Computed values

| Compound | Space group | Case | Functional | Remark | Result |
|---|---|---|---|---|---|
| Ru3Pt5Al8 | Pm-3m | - | v2-sregTM | - | real part of the complex refractive index at 193 nm 2.639; 193 nm extinction coefficient 1.826 |
| cubic Mg₄HfZr₃Rh₄Ga₄ | P-43m | - | rSCAN | - | real part of the complex refractive index at 193 nm 1.283; 193 nm extinction coefficient 2.103 |
| SrBi2O6 | P-31m | Nb substituting for Bi, 16.7% Nb | PBEsol | doubtful: two programs disagree under PBEsol | real part of the complex refractive index at 193 nm 2.325 |
| tetragonal Sc₂NiPtCu₂Sn₂ | P-4m2 | - | r2SCAN | - | real part of the complex refractive index at 193 nm 1.549; 193 nm extinction coefficient 2.442 |